Calculated properties

With DFT (r2SCAN), we obtain for a neutral Sn interstitial in TaSnS4 [P2/m] (24-atom cell, from the pure elements) (remark: doubtful: it includes the strain energy of another functional's geometry) a formation enthalpy of 1.2 eV.